{"formula": "LiZr6BCl12", "sg": "R-3", "case": "neutral Cl vacancy", "xc": "r²SCAN+rVV10", "change in total cell magnetization due to one vacancy [μ_B]": 1}
{"formula": "Si₂As₂H₇", "sg": "#2", "case": "neutral Si monovacancy (V_Si)", "xc": "r2SCAN meta-GGA", "change in total cell magnetization due to one vacancy [μ_B]": 0.00}
{"formula": "SmAgTe₂", "sg": "#113", "case": "neutral Te monovacancy (V_Te)", "xc": "r²SCAN+rVV10", "remark": "4f moments left out", "change in total cell magnetization due to one vacancy [μ_B]": 0.00}
{"formula": "Na3LiCd4Al4P8", "sg": "P1", "case": "neutral Cd vacancy", "xc": "r2SCAN meta-GGA", "change in total cell magnetization due to one vacancy [μ_B]": 0.00}
{"formula": "Ru4GeSi3", "sg": "R3", "case": "neutral Si vacancy", "xc": "r2SCAN meta-GGA", "change in total cell magnetization due to one vacancy [μ_B]": 0.96}
{"formula": "RbMgBi", "sg": "#129", "case": "neutral Mg monovacancy (V_Mg)", "xc": "r2SCAN meta-GGA", "change in total cell magnetization due to one vacancy [μ_B]": 0.00}
{"formula": "La3CuAl2O9", "sg": "P-3c1", "case": "neutral O vacancy", "xc": "r2SCAN meta-GGA", "change in total cell magnetization due to one vacancy [μ_B]": 2.23}
{"formula": "pyrochlore Pb₄Ru₄O₁₃", "case": "neutral O monovacancy (V_O)", "xc": "r2SCAN meta-GGA", "change in total cell magnetization due to one vacancy [μ_B]": 0.00}